evGW0@r²SCAN predicts that K2GeI4 in I4/mmm, no. 139 has a calculated Eg of 1.52 eV.
r²SCAN+D3(BJ) gives KrF2 in Fm-3m, no. 225 an enthalpy of formation of 0.76 eV atom⁻¹. Experimentally, KrF2 (solid) has a formation enthalpy of 15.5 kJ/mol, or 0.0535 eV/atom (298 K).